Computed values

AlO9V3 [C2/c, no. 15] was studied in HSE06, where its theoretical band gap equals 3.9 eV.